Calculated properties

At the PBEsol on HSE06 geometries level, F on O's site next to Zr on Hf's site in HfO2 (Pca21) (charge 0, spin 1/2, on the O site with 3 Hf at a mean 2.10 Å, about C1 symmetry, nucleus: Hf with 7 O at 2.05 to 2.23 Å, 3.38 Å from the atom with the most spin) (remark: hardly checked against measurements for such a metal; the electron may be partly the host's own; the isotropic part lacks core polarization) shows an isotropic ¹⁷⁷Hf hyperfine coupling a of 25.2 MHz and an axial ¹⁷⁷Hf hyperfine coupling b (A∥ = a + 2b) of -1.05 MHz.
At the HSE06 level, the vacancy–hydrogen complex (V_O–Hᵢ) in alpha-quartz silica (net spin 1 μB at charge 0 and 0 μB at charge -1, in a metastable form at charge 0) (remark: one charge is never the lowest (negative U); other motions may carry the capture; the carrier moves to other atoms on the way, and a lower barrier may exist; one vibration describes it poorly; such barriers missed their lab check, and real ones can be far lower) shows a Marcus capture barrier (hole capture at charge -1) of 0.76 eV.